DFT results

* bct Sn (space group I4/mmm): DFT-PBE elastic tensor component C13 46.45 GPa, elastic tensor component C33 45.05 GPa, elastic tensor component C44 20.45 GPa, directionally averaged bare plasma frequency 10.83 eV, free-carrier plasma energy in the ab plane 10.96 eV, c-axis Drude plasma frequency 10.57 eV
* hexagonal TaVN2 (space group P-6m2): DFT-r2SCAN cell volume per atom 9.6 Å3/atom